Computed values

| crystal | space group | method | remark | formation energy [eV atom⁻¹] | lab value |
|---|---|---|---|---|---|
| ordered Hf0.2Ti0.8N | R-3m, rhombohedral | PET-OMAD-S (machine-learned potential) | - | -1.94 | - |
| K5PH2 | P4/mmm, tetragonal | PET-OMat-S+D3(BJ) (machine-learned potential) | - | -0.18 | - |
| NbSi2C3 | I-4m2, tetragonal | PET-OMat-S (machine-learned potential) | - | 0.06 | - |
| Ga3AlAs2Sb2 | R3m | MACE-MPA-0 (machine-learned potential) | - | -0.23 | - |
| ordered GaSb0.75P0.25 | P-43m, cubic | MACE-MPA-0 (machine-learned potential) | - | -0.20 | - |
| GaFe3O6 | R3, rhombohedral | r2SCAN+rVV10 | doubtful: it includes the strain energy of another functional's geometry | -1.82 | - |
| tetragonal BaTiO3 | P4mm | DFT (PBEsol) | - | -3.23 | formation enthalpy -1659.8 kJ/mol (298 K) |
| YNbInC | P63mc, hexagonal | SevenNet-0 (machine-learned potential) | - | -0.46 | - |
| Ca2PbSnO6 | Pmm2, orthorhombic | MACE-MPA-0 (machine-learned potential) | - | -2.01 | - |
| AuCrS2 | R-3m, rhombohedral | PW91 | doubtful: it includes the strain energy of another functional's geometry | -0.49 | - |
| PVO4 | I41/a, tetragonal | MS2 | doubtful: it includes the strain energy of another functional's geometry | -2.10 | - |
| ZrTi2Co3P3 | Ima2, orthorhombic | DFT (PBE) | - | -1.07 | - |
| Cr3Fe3Ir2 | P-6m2 | RPBE | doubtful: it includes the strain energy of another functional's geometry | 0.07 | - |
| HfMn9O20 | C2/m, monoclinic | PBE+U | - | -1.98 | - |
| alpha-NiS | P63/mmc, hexagonal | DFT-LDA | doubtful: it includes the strain energy of another functional's geometry | -0.46 | formation enthalpy -92.8 kJ/mol (NiAs type, 298 K) |
| ordered Zr0.75Hf0.25O2 | C2/c, monoclinic | DFT (PBE) | doubtful: it includes the strain energy of another functional's geometry | -3.43 | - |